DFT results

tetragonal copper manganese arsenide by r2SCAN meta-GGA => bare plasma frequency ωpl 2.13 eV, Fermi-surface rms average of vF 4.58 ×10⁵ m/s, figure of merit ρ0λ 51.4 ×10⁻¹⁶ Ω m², lowest plasma frequency ωp 0.89 eV, Drude plasma energy (maximum over directions) 2.54 eV, product of resistivity and electron mean free path along the most favourable axis 36.7 ×10⁻¹⁶ Ω m²
Pd8AlSn2 [Immm] by r2SCAN meta-GGA => bare plasma frequency ωpl 5.02 eV, Fermi-surface rms average of vF 7.26 ×10⁵ m/s, figure of merit ρ0λ 14.7 ×10⁻¹⁶ Ω m², lowest plasma frequency ωp 4.63 eV, Drude plasma energy (maximum over directions) 5.55 eV, product of resistivity and electron mean free path along the most favourable axis 12.0 ×10⁻¹⁶ Ω m²
Zr2IrAl3 [P63/mmc] by r2SCAN meta-GGA => bare plasma frequency ωpl 3.00 eV, Fermi-surface rms average of vF 3.45 ×10⁵ m/s, figure of merit ρ0λ 21.5 ×10⁻¹⁶ Ω m², lowest plasma frequency ωp 2.10 eV, Drude plasma energy (maximum over directions) 4.27 eV, product of resistivity and electron mean free path along the most favourable axis 12.0 ×10⁻¹⁶ Ω m²
La3Mg2Pd2Si4 [Immm] by r2SCAN meta-GGA => bare plasma frequency ωpl 2.45 eV, Fermi-surface rms average of vF 3.48 ×10⁵ m/s, figure of merit ρ0λ 31.3 ×10⁻¹⁶ Ω m², lowest plasma frequency ωp 1.90 eV, Drude plasma energy (maximum over directions) 2.92 eV, product of resistivity and electron mean free path along the most favourable axis 25.9 ×10⁻¹⁶ Ω m²
Ca3Ni4In2 [C2/m] by r2SCAN meta-GGA => bare plasma frequency ωpl 4.03 eV, Fermi-surface rms average of vF 4.34 ×10⁵ m/s, figure of merit ρ0λ 14.2 ×10⁻¹⁶ Ω m², lowest plasma frequency ωp 2.63 eV, Drude plasma energy (maximum over directions) 5.20 eV, product of resistivity and electron mean free path along the most favourable axis 9.22 ×10⁻¹⁶ Ω m²
La4 Ru1 Zn2 [C2/m] by r2SCAN meta-GGA => bare plasma frequency ωpl 2.88 eV, Fermi-surface rms average of vF 2.93 ×10⁵ m/s, figure of merit ρ0λ 18.5 ×10⁻¹⁶ Ω m², lowest plasma frequency ωp 2.75 eV, Drude plasma energy (maximum over directions) 2.95 eV, product of resistivity and electron mean free path along the most favourable axis 17.7 ×10⁻¹⁶ Ω m²
Co1 Ni1 Zr2 [P-1] by r2SCAN meta-GGA => bare plasma frequency ωpl 2.36 eV, Fermi-surface rms average of vF 2.21 ×10⁵ m/s, figure of merit ρ0λ 21.5 ×10⁻¹⁶ Ω m², lowest plasma frequency ωp 2.23 eV, Drude plasma energy (maximum over directions) 2.58 eV, product of resistivity and electron mean free path along the most favourable axis 18.1 ×10⁻¹⁶ Ω m²
Al2 Co1 Fe1 Ir2 Zr2 [P-4m2] by r2SCAN meta-GGA => bare plasma frequency ωpl 2.29 eV, Fermi-surface rms average of vF 4.58 ×10⁵ m/s, figure of merit ρ0λ 44.2 ×10⁻¹⁶ Ω m², lowest plasma frequency ωp 2.29 eV, Drude plasma energy (maximum over directions) 2.31 eV, product of resistivity and electron mean free path along the most favourable axis 44.1 ×10⁻¹⁶ Ω m²
Ca1 Ge3 Rh1 [I4mm] by r2SCAN meta-GGA => bare plasma frequency ωpl 4.27 eV, Fermi-surface rms average of vF 6.37 ×10⁵ m/s, figure of merit ρ0λ 18.3 ×10⁻¹⁶ Ω m², lowest plasma frequency ωp 3.92 eV, Drude plasma energy (maximum over directions) 4.89 eV, product of resistivity and electron mean free path along the most favourable axis 13.8 ×10⁻¹⁶ Ω m²
Ni1 P2 Pd1 Sr1 [I-4m2] by r2SCAN meta-GGA => bare plasma frequency ωpl 4.62 eV, Fermi-surface rms average of vF 5.67 ×10⁵ m/s, figure of merit ρ0λ 13.2 ×10⁻¹⁶ Ω m², lowest plasma frequency ωp 4.22 eV, Drude plasma energy (maximum over directions) 5.34 eV, product of resistivity and electron mean free path along the most favourable axis 10.5 ×10⁻¹⁶ Ω m²
Sn4 Y1 Zr6 [R-3m] by r2SCAN meta-GGA => bare plasma frequency ωpl 3.07 eV, Fermi-surface rms average of vF 3.23 ×10⁵ m/s, figure of merit ρ0λ 17.7 ×10⁻¹⁶ Ω m², lowest plasma frequency ωp 1.87 eV, Drude plasma energy (maximum over directions) 3.51 eV, product of resistivity and electron mean free path along the most favourable axis 13.9 ×10⁻¹⁶ Ω m²
Al1 Pt1 Sc1 Si1 [C2/m] by r2SCAN meta-GGA => bare plasma frequency ωpl 3.36 eV, Fermi-surface rms average of vF 5.21 ×10⁵ m/s, figure of merit ρ0λ 24.6 ×10⁻¹⁶ Ω m², lowest plasma frequency ωp 3.03 eV, Drude plasma energy (maximum over directions) 3.71 eV, product of resistivity and electron mean free path along the most favourable axis 18.8 ×10⁻¹⁶ Ω m²
La2 Rh3 Sn4 Zn1 [P-4m2] by r2SCAN meta-GGA => bare plasma frequency ωpl 3.95 eV, Fermi-surface rms average of vF 4.76 ×10⁵ m/s, figure of merit ρ0λ 16.2 ×10⁻¹⁶ Ω m², lowest plasma frequency ωp 2.51 eV, Drude plasma energy (maximum over directions) 4.50 eV, product of resistivity and electron mean free path along the most favourable axis 13.1 ×10⁻¹⁶ Ω m²
Cu1 Rh4 Zn5 [P4/mmm] by r2SCAN meta-GGA => bare plasma frequency ωpl 5.83 eV, Fermi-surface rms average of vF 6.87 ×10⁵ m/s, figure of merit ρ0λ 10.5 ×10⁻¹⁶ Ω m², lowest plasma frequency ωp 4.72 eV, Drude plasma energy (maximum over directions) 6.31 eV, product of resistivity and electron mean free path along the most favourable axis 8.62 ×10⁻¹⁶ Ω m²
In1 Na2 Np1 Se4 [P2/m] by r2SCAN+rVV10 => bare plasma frequency ωpl 1.56 eV, Fermi-surface rms average of vF 4.24 ×10⁵ m/s, figure of merit ρ0λ 89.7 ×10⁻¹⁶ Ω m², lowest plasma frequency ωp 0.68 eV, Drude plasma energy (maximum over directions) 2.00 eV, product of resistivity and electron mean free path along the most favourable axis 49.1 ×10⁻¹⁶ Ω m²
Ca2 Mg1 Pt4 Sb3 [P-4m2] by r2SCAN meta-GGA => bare plasma frequency ωpl 4.42 eV, Fermi-surface rms average of vF 6.28 ×10⁵ m/s, figure of merit ρ0λ 16.4 ×10⁻¹⁶ Ω m², lowest plasma frequency ωp 4.35 eV, Drude plasma energy (maximum over directions) 4.55 eV, product of resistivity and electron mean free path along the most favourable axis 16.0 ×10⁻¹⁶ Ω m²